{"compound": "gaseous VO(OH)", "system": "name: hydroxooxovanadium", "method": "G0W0@ωB97X-D3(BJ)//ωB97X-D3(BJ)", "remark": "not checked against measurements", "binding energy of occupied level 7 (counted from the highest, with levels of like energy grouped) [eV]": 29.9}
{"compound": "Σ3 (111)[1-10] symmetric tilt grain-boundary diffusion of the substitutional Ag–vacancy pair, vacancy on Ru sites, in CsCl-type RuAl", "method": "DFT-PBEsol", "remark": "not checked against measurements", "migration barrier (along [1-10]) [eV]": 3.17, "migration barrier (along [11-2]) [eV]": 3.17, "migration barrier in the easiest direction minus the bulk's [eV]": 0.84, "migration barrier in the easiest direction minus the bulk's, plus the segregation energy [eV]": -0.43}
{"compound": "ruthenium metal", "space_group": "P6_3/mmc", "system": "(0001) cleavage through a layer of substitutional Rh on Ru sites, Γ_Rh = 3.95 nm⁻² (1 per 4 primitive 2D cells), cell charge q = 0, cleaved between atomic planes spaced by 2.13 Å", "method": "PBEsol on rescaled r2SCAN geometries", "remark": "not checked against measurements", "change in the rigid work of separation per Rh atom (from the pure crystal's) [eV]": -0.41, "peak traction (in rigid separation, estimated at r2SCAN's peak opening) [GPa]": 40.8, "relative change in the peak traction (from the pure crystal's, estimated at r2SCAN's peak opening) [%]": -3.0}
{"compound": "SiBrI* → SiBr* + I* on the Sc/Si-terminated ScSi(010) surface (lattice constants c < a < b)", "method": "r2SCAN+rVV10//rev-vdW-DF2", "remark": "the same calculation in rev-vdW-DF2 missed its lab check; no saddle was found on the path; further bonds break past the saddle", "energy of the proposed path's top above the adsorbed reactant [eV]": 0.20}
{"compound": "initially bare Si(100), with buckled dimers (p(2×2)), after adding 8.5 F per nm²", "system": "one impact of a neutral 25 eV Ar atom, incident along the normal, aimed at a point 0.1 Å from the highest Si atom, on a line that passes 0.78 Å from F 1.4 Å above the top and 0.10 Å from Si at the top, slab at 0 K", "method": "r2SCAN molecular dynamics", "remark": "not checked against measurements; one trajectory, not a mean", "kinetic energy of the reflected Ar [eV]": 0.27, "share of its energy that the reflected Ar keeps [%]": 1.1, "exit angle of the reflected Ar (from the normal) [degrees]": 13, "scattering angle of the reflected Ar (from its incident direction) [degrees]": 167}
{"compound": "amorphous In2O3", "system": "O atom (bonded to 3 In; 2.75 Å from the defect) (the lower in shift of 2 such) at interstitial H (charge -1; as H on metal; nearest metals In at 2.1 Å, In at 2.2 Å, In at 2.4 Å, In at 2.5 Å and In at 3.2 Å)", "method": "DFT (r2SCAN)", "remark": "not checked against measurements; a learned potential made the glass; usually not the lowest form at this charge; includes a lasting rearrangement of the glass; without the cell's charged background, about 0.2 eV higher per unit of positive charge; with the core hole its sign may differ", "initial-state O 1s binding-energy shift (relative to its element's mean in the defect-free film) [eV]": -0.45, "initial-state O 1s binding-energy shift (relative to the same atom without the defect) [eV]": 0.00}
{"compound": "wurtzite gallium(III) nitride", "system": "Li-Al pair (Li_Ga–Al_Ga), spin magnetic moments of 1 and 0 μB in charge states -1 and -2, respectively", "method": "hybrid DFT (HSE06)", "remark": "such values missed their lab check", "emission width at 0 K (electron capture at charge -1) [eV]": 0.47}
{"compound": "ordered Sc0.125Al0.875N", "space_group": "Cm", "system": "Gd-for-Sc substitution, alloy with ordered site occupancies", "method": "DFT (r2SCAN)", "distance from the Gd atom to its nearest neighbour, N (charge +1) [Å]": 2.15, "displacement of the Gd atom from the lattice site (charge +1) [Å]": 0.16}
{"compound": "monoclinic zirconium oxide", "system": "Ge-C pair (Ge_Zr–C_O), q = -1, S = 1/2, 4-fold coordinated O site with a mean Zr–O distance of 2.21 Å, approximate C1 symmetry", "method": "PBEsol on HSE06 geometries", "remark": "this charge is never the stable one", "net spin on all the C atoms [electrons]": 0.67, "net spin on all the Ge atoms [electrons]": 0.00, "net spin on all the O atoms [electrons]": 0.22, "net spin on all the Zr atoms [electrons]": 0.11}
{"compound": "molybdenum mononitride", "space_group": "Pnma", "system": "Cl bound to the N vacancy, 6 Mo and 7 N around the chlorine atom", "method": "DFT (r2SCAN)", "remark": "not checked against measurements; the small cell strains the interstitial, raising its energy", "binding energy of interstitial Cl to the vacancy (positive if they attract, without zero-point energy) [eV]": 4.21, "binding energy of interstitial Cl to the vacancy (positive if they attract, with zero-point energy) [eV]": 4.21}
{"compound": "amorphous ternary oxide containing indium and zinc in a mole ratio of 1 to 2", "system": "H atom (of a hydroxyl; nearest O at 0.993 and 1.74 Å; its O has Zn at 2.07 Å (which has 5 O), In at 2.25 Å (5 O), In at 2.26 Å (4 O)) at interstitial H (charge -1; as a hydroxyl; nearest metals Zn at 2.4 Å, Zn at 2.4 Å, Zn at 2.4 Å, Zn at 2.4 Å and In at 2.5 Å)", "method": "DFT (r2SCAN)", "remark": "such values missed their lab check, which had only other elements; a learned potential made the glass; it may ionize in a larger cell; metals trap two of the electrons, and in HSE06 such forms are almost never as stable as charge +1", "quadrupole coupling C_Q of ²H [MHz]": 0.208, "field-gradient asymmetry η": 0.01}
{"compound": "pristine (111) facet of Ir", "system": "ordered monolayer of the phosphonic acid C6H6F9O3P (R-PO(OH)2 → RPO3H* + ½ H2, R = 1H,1H,2H,2H-perfluorohexyl), surface density 3.14 molecules per nm², 2 in each cell", "method": "BEEF-vdW on rev-vdW-DF2 geometries", "remark": "this kind of calculation missed its lab check; such changes were mostly too negative", "change in work function on coating [eV]": -0.18}